First-principles data

compound & measured & method & remark & result \\
\hline
Sr3GaN3(0001) covered by Ag(111) & - & r²SCAN+rVV10 with HSE06 band edges & this method failed a lab check: a barrier's change between two metals on one substrate & φBn -0.0521 eV; φBp 1.47 eV \\
MgSe2(100) covered by IrGe4(10-11) & - & r²SCAN+rVV10 with HSE06 band edges & this method failed a lab check: a barrier's change between two metals on one substrate & φBn 1.74 eV; φBp 0.925 eV \\
GaSb(100) covered by TiN(100) & - & r²SCAN+rVV10 with HSE06 band edges & this method failed a lab check: a barrier's change between two metals on one substrate & φBn 0.644 eV; φBp -0.0295 eV \\
PdS2 monolayer supported on Pt(111) & - & r²SCAN+rVV10 with HSE06 band edges & the sheet didn't stay whole; this method failed a lab check: a barrier's change between two contacts, against spectra & φBn 0.825 eV; φBp 1.41 eV \\
GaAs(100) covered by YGe3(010), coincidence cell 2 & - & r²SCAN+rVV10 with HSE06 band edges & this method failed a lab check: a barrier's change between two metals on one substrate & φBn 0.686 eV; φBp 0.620 eV \\
interface between Zn and GaAs(110) & Zn on GaAs: Schottky barrier for electrons = 0.93 eV (n-type, excimer-laser-deposited Zn at 35 mJ/cm2, ideality factor 1.1, I-V and internal photoemission), Schottky barrier for holes = 0.63 eV (5e+16 carriers per cm³, p-type, contact baked at 90-120 C only, residual native oxide at interface, electrical measurements) & r²SCAN with HSE06 band edges & this method failed a lab check: a barrier's change between two contacts on one III–V crystal; this method failed a lab check: a barrier's change between two nitrides or other such compounds on Si or Ge & φBn 0.623 eV; φBp 0.602 eV \\
Ru(0001) on top of PbO(001) & - & r²SCAN+rVV10 with HSE06 band edges & - & φBn 0.680 eV \\
BiAlO3(11-20) covered by TiGa3(112) & - & r²SCAN+rVV10 with HSE06 band edges & this method failed a lab check: a barrier's change between two metals on one substrate & φBn 0.576 eV; φBp 3.10 eV \\
Pb(111) on top of AlF3(01−12) & - & r²SCAN+rVV10 with HSE06 band edges & - & φBn 1.42 eV \\
RbGeI3(100) covered by NbP(101), coincidence cell 3 & - & r²SCAN+rVV10 with HSE06 band edges & this method failed a lab check: a barrier's change between two metals on one substrate & φBn 0.693 eV; φBp -0.335 eV \\
PtS2 monolayer supported on Re(10-10) & - & r²SCAN+rVV10 with HSE06 band edges & the sheet didn't stay whole; this method failed a lab check: a barrier's change between two contacts, against spectra & φBn 1.78 eV; φBp 0.871 eV \\
InSe(0001) (P-6m2) covered by Nb(111) & - & r²SCAN+rVV10 with HSE06 band edges & this method failed a lab check: a barrier's change between two metals on one substrate & φBn 0.650 eV; φBp 0.451 eV \\
Nb(110) on top of polar orthorhombic hafnia-type HfO2(110) & - & r²SCAN+rVV10 with HSE06 band edges & - & φBn 1.96 eV \\
Si(100) covered by NdMg2(100) & - & r²SCAN+rVV10 with HSE06 band edges & this method failed a lab check: a barrier's change between two metals on one substrate; 4f levels left out & φBn 0.256 eV; φBp 0.860 eV \\
Mg4Nb2O9(0001) covered by TaGe2(0001) & - & r²SCAN+rVV10 with HSE06 band edges & this method failed a lab check: a barrier's change between two metals on one substrate & φBn 1.16 eV; φBp 4.08 eV \\
Ru(0001) on HfO2(210) (polar orthorhombic hafnia structure) & - & r²SCAN+rVV10 with HSE06 band edges & - & φBn 2.67 eV \\
Al4C3(0001) covered by TaO2(100) & - & r²SCAN+rVV10 with HSE06 band edges & this method failed a lab check: a barrier's change between two metals on one substrate & φBn 0.318 eV; φBp 1.82 eV \\
CaTiO3(100) covered by LaNi2(110) & - & r²SCAN+rVV10 with HSE06 band edges & this method failed a lab check: a barrier's change between two metals on one substrate & φBn 0.204 eV; φBp 3.72 eV \\
Sn on In2AsP(001) & - & r²SCAN with HSE06 band edges & this method failed a lab check: a barrier's change between two contacts on one III–V crystal; this method failed a lab check: a barrier's change between two nitrides or other such compounds on Si or Ge & φBn -0.316 eV; φBp 1.07 eV \\
P-3m1 PtTe2(0001) on Ia-3 Y2O3(110) & - & r²SCAN+rVV10 with HSE06 band edges & this method failed a lab check: a barrier's change between two metals on one substrate & φBn 3.44 eV; φBp 2.24 eV \\
TiCoSb(100) covered by CrB(010) & - & r²SCAN+rVV10 with HSE06 band edges & this method failed a lab check: a barrier's change between two metals on one substrate & φBn 0.746 eV; φBp 0.654 eV \\
Na2O(110) covered by ScPt3(110) & - & r²SCAN+rVV10 with HSE06 band edges & this method failed a lab check: a barrier's change between two metals on one substrate & φBn 0.450 eV; φBp 3.14 eV \\
Ag(111) on top of ScPO4(100) & - & r²SCAN+rVV10 with HSE06 band edges & - & φBn 1.98 eV \\
Ba2MgWO6(100) covered by Pt(100) & - & r²SCAN+rVV10 with HSE06 band edges & this method failed a lab check: a barrier's change between two metals on one substrate & φBn 1.30 eV; φBp 2.98 eV \\